gas-phase dissociation ZnHMe⁺ → ZnMe + H⁺ | ωB97M-V//ωB97X-D3(BJ) (remark: not checked against measurements) | dissociation energy at 0 K: 7.36 eV
gas-phase dissociation HfCl2(OtBu)⁺ → HfCl2 + OtBu⁺ (rearranged) | ωB97M-V//ωB97X-D3(BJ) (remark: not checked against measurements) | dissociation energy at 0 K: 4.15 eV